Simulation summary

We ran r2SCAN+D3(BJ) on Mo2SSe2Te [R3m] (-1.2% (0001) biaxial strain) and found that its volume is 20 Å³ per atom. When ZrHf2Ru3 [P4/mmm] (with the lattice vectors of ZrTi2Ru3) is calculated with DFT (PBEsol), the density of states within about 0.2 eV of the Fermi level is 0.255 states/eV per atom, the Drude plasma energy (mean over directions) is 5.372 eV, the Drude plasma energy (in the basal plane) is 5.518 eV, the Drude plasma energy (along c) is 5.067 eV, the resistivity times mean free path, ρλ (mean over directions) is 14.65 10⁻¹⁶ Ω m² and the resistivity times mean free path, ρλ (in the basal plane) is 13.99 10⁻¹⁶ Ω m². We ran HSE06 hybrid DFT on ordered In0.5Ga0.5S [P21/m] (+1.6% (010) biaxial strain) and found that its volume is 30 Å³ per atom. We ran WC on Na2BaS2 [P-3m1] and found that its volume is 27 Å³ per atom. We ran r2SCAN+SOC on BaLuIn2 [P4/mmm] and found that its density of states within about 0.2 eV of the Fermi level is 0.654 states/eV per atom and its mean Fermi velocity is 5.016 10⁵ m/s. We ran mBEEF on HfCoGe2 [P4/nmm] (+1.5% (110) biaxial strain) and found that its density of states within about 0.2 eV of the Fermi level is 0.414 states/eV per atom. When HfZrSnSe6 [R3] is calculated with r2SCAN+rVV10, the energy of formation is -1.1 eV per atom. When GaSiSb [P-3m1] is calculated with DFT-LDA, the bulk modulus is 64 GPa. We ran DFT-LDA on K2SeS [P63mc] (+4.5% biaxial strain in the (0001) plane) and found that its computed band gap is 1.2 eV. When CaBi2O4 [C2/m] is calculated with CHGNet 0.3.0 (machine-learned potential), the volume is 18 Å³ per atom. We ran DFT-LDA on TiPtAl2 [Fm-3m] and found that its density of states within about 0.2 eV of the Fermi level is 1.053 states/eV per atom, its mean Fermi velocity is 2.209 10⁵ m/s, its spin polarisation near the Fermi level is 21.02 % and its largest spin moment on one atom is 0.912 μB. When NaZnP [P4/nmm] is calculated with r2SCAN meta-GGA, the energy of formation is -0.5 eV per atom.